interstitial F in amorphous In-Ga-Zn oxide (In:Ga:Zn = 4:2:3), at a site where it rests at charge -1 as a fluoride ion, with F bonded to In at 2.25 Å, In at 2.28 Å, Zn at 2.29 Å, Fermi level at the conduction band minimum, against ½F2 by DFT-r2SCAN (remark: a learned potential made the glass; not checked against measurements; one site in one model) -> formation energy (charge -1) -3.15 eV